cubic LiTaOsSi in F-43m, No. 216; DFT-HSE06; calculated minimum direct band gap: 2.379 eV
tetragonal Zr3Pt4Sb4 in I-42m, No. 121; DFT-PBEsol; calculated minimum direct band gap: 1.494 eV
hexagonal Mg4Nb2O9 in P63/m, No. 176; DFT-r2SCAN; calculated minimum direct band gap: 4.516 eV
SrZn2F6 in P-31m, +1% uniaxial strain along [1-100]; DD-RSH-CAM; calculated minimum direct band gap: 11.91 eV